Crystal; Space group; System; Functional; ⁶⁹Ga quadrupole coupling constant [MHz]; Voronoi spin population of the atom [electrons]
wurtzite GaN; P63mc; Mg on Ga's site next to Mg on Ga's site, charge -1, spin 1/2, about Cs symmetry, nucleus: Ga with 4 N at 1.91 to 1.96 Å, 3.7 Å from the atom with the most spin, mean of 2 alike; DD-PBE0 on HSE06 geometries; -11.5; -0.001